Computed values

## the reaction H2* → 2 H* on Ni/Si-terminated NiSi(010) (axes b < a < c)
harmonic transition-state theory on RPBE//rev-vdW-DF2 results
remark: the reactant is unbound in this method, so this means little
log10 of the rate constant of the forward reaction in s⁻¹ at 200 °C: 9.4
log10 of the rate constant of the forward reaction in s⁻¹ at 300 °C: 10.0
log10 of the rate constant of the forward reaction in s⁻¹ at 400 °C: 10.4

## HCHO* → CH2* + O* step on the (0001) facet of Ru precovered with 1.3 hfac per nm², 1.59 nm² cell, hfac: hexafluoroacetylacetonate
r2SCAN+rVV10//rev-vdW-DF2 results
remark: the same calculation in rev-vdW-DF2 missed its lab check on clean surfaces' barriers
reaction barrier measured from the adsorbed reactant: 0.92 eV
reverse barrier referenced to the products adsorbed separately: 2.31 eV

## SiMe4 adsorbed on hydroxylated bixbyite In2O3(111), with 3.4 bridging OH per nm², coverage 0.56 per nm², reacted: split into SiC3H9 (on O) and CH3O (with O from the surface, unbound), 1 Si-C bond opened
rev-vdW-DF2//r2SCAN+rVV10 results
remark: not checked against measurements; electrons probably enter the slab's conduction band, so it's sensitive to the cell and method; other products may be lower
E_ads for reactive adsorption from the gas phase (negative if exothermic): -0.65 eV

## cubic Y2O3, Sb incorporated on the Y sublattice, Y site in a shell of 6 O, mean radius 2.28 Å, charge states -3 and -4 with net moments of 1 μB and 0 μB respectively
r²SCAN results
remark: it has rearranged away from the named sites; one charge is never the lowest (negative U); the same atoms are lower as another defect
ΔQ (-3/-4): 3.15 amu^½ Å
largest atom displacement on changing charge state, -3/-4: 0.23 angstrom

## monoclinic HfO2 [#14], Y–C complex (Y_Hf–C_O), charge 0, spin 1/2, on the O site with 3 Hf at a mean 2.08 Å, about C1 symmetry, nucleus: Y with 6 O at 2.16 to 2.35 Å and 1 C at 2.83 Å, part of the defect, 2.83 Å from the atom with the most spin
r2SCAN on HSE06 geometries results
local spin population from Voronoi analysis: 0.001 electrons

## surface reaction RhCl3(ads) → RhCl2(ads) + Cl(ads) on Al/Rh-terminated RhAl(110) with 15.8 Rh adatoms per nm², A = 1.01 nm²
harmonic transition-state theory on RPBE//rev-vdW-DF2 results
remark: the surface itself rearranges; it may split as it lands; may be too fast, as any rise to the separated fragments isn't counted
log10 of the rate constant of the forward reaction in s⁻¹ at 200 °C: 11.9
log10 of the rate constant of the forward reaction in s⁻¹ at 300 °C: 12.1
log10 of the rate constant of the forward reaction in s⁻¹ at 400 °C: 12.2

## interstitial H in amorphous InGaZnO4 of low density (4.75 g/cm³), 168-atom sample no. 4, Fermi level at the conduction band minimum, against ½H2
HSE06 results
remark: a learned potential made the glass; the activation energy is too high, to judge by measurements
sum of the lowest formation energy and the long-range migration barrier, charge +1: 0.25 eV

## amorphous mixed oxide of indium, gallium and zinc in the atomic proportions 2:1:1, Ga atom (bonded to 4 O; 3.58 Å from the defect) at interstitial H (charge +1; as a hydroxyl; nearest metals Ga at 2.4 Å, Ga at 2.6 Å, Ga at 2.8 Å, In at 3.1 Å and Zn at 3.1 Å)
LAK on r2SCAN geometries results
remark: such values missed their lab check; a learned potential made the glass; the sign means little, as η is near 1
gallium-71 quadrupolar coupling C_Q: -17.7 MHz

## inward diffusive transport of oxygen at the stepped (211)-oriented Rh surface, 1.4 O atoms/nm², from the lowest-energy site within 2.15 Å below the surface to the lowest-energy site at a depth of 2.15–4.3 Å
rev-vdW-DF2 results
remark: not checked against measurements; not the effective barrier, as the route passes a lower minimum that would trap the atom
ETS − EIS without zero-point energy: 2.16 eV

## O interstitial near the amorphous Al2O3/amorphous SiO2 interface, in amorphous SiO2, 0.1 Å away from interface 2, relaxed coordination 1 × Al + 1 × O in charge state +1 and 3 × Al in charge state -2
r²SCAN results
remark: one site in one model; the same calculation in HSE06 missed its lab check
(0/-2) charge transition level above the a-Al2O3 VBM: 0.67 eV

## thermal (non-plasma) ALD of Ni on Ni(111), a Ni(CH2CHCH2)Cp half-cycle followed by a H2O half-cycle, doses: 10 Pa for 2 s then 100 Pa for 10 s, with 5 s purges
a mean-field microkinetic model on r2SCAN+rVV10//rev-vdW-DF2 (worse than guessing on published processes) results
remark: this model missed its lab check; the model has no sink for the precursor's carbon, so any that stays limits growth; no growth of Ni, with solid C favoured; that may be false, as this functional puts deposition too far uphill
net Ni GPC at 100 °C: 0.00 atoms/nm²
net Ni GPC at 200 °C: 0.00 atoms/nm²

## reaction Ir(MeCp)(cod)* → Ir(cod)* + (MeCp)* on Ir(211) precovered with 7.7 O per nm², 1.82 nm² cell, cod: 1,5-cyclooctadiene
RPBE//rev-vdW-DF2 results
remark: it binds differently on the clean surface
ΔETS relative to the clean surface (gas-phase reference for both): 2.62 eV

## cleavage of the Si–O bond by H3PO4 in water for the Si(OSiH3)(OH)2-OSiH3 cluster model of SiO2, microsolvated by 4 extra waters, 1 mol/L etchant, associative route
LC-ωPBE-D3(BJ)/SMD//B3LYP-D4 results
remark: this method missed its lab check; the change with temperature is unreliable
log10(k_Eyring/s⁻¹) per bond at 80 °C with 1 mol/L etchant: 1.3
log10(k_Eyring/s⁻¹) per bond at 160 °C with 1 mol/L etchant: 1.4

## Ta3N5 [Cmcm], Li on Ta's site, on the 4c site with 6 N neighbours at a mean 2.08 Å
r²SCAN results
number of unpaired spins in charge state +2: 0.0
number of unpaired spins in charge state +1: 1
number of unpaired spins in charge state -4: 0.0
m_loc(Li), q = +1, PAW-sphere projection: 0.00 μB

## a-GaZnO (Ga:Zn = 1:2), O atom (of a hydroxyl; neighbours Ga at 1.89 Å (which has 4 O), Zn at 2.03 Å (4 O); H at 0.969 Å; 0.97 Å from the defect) at interstitial H (charge -1; as a hydroxyl; nearest metals Ga at 2.5 Å, Zn at 2.6 Å, Ga at 2.7 Å, Zn at 2.7 Å and Zn at 2.7 Å)
r²SCAN results
remark: such values missed their lab check; a learned potential made the glass; metals trap two of the electrons, and in HSE06 such forms are almost never as stable as charge +1; the sign means little, as η is near 1
¹⁷O quadrupolar coupling constant C_Q: -6.55 MHz
asymmetry ηQ of the quadrupole coupling tensor: 0.92

## gas-phase dissociation MnCp(C2Me2)(CO)⁺ → MnCp(C2Me2)⁺ + CO, C2Me2: 2-butyne
ωB97M-V//ωB97X-D3(BJ) results
remark: not checked against measurements; a ground state's spin is unsure
dissociation energy D_0: -0.02 eV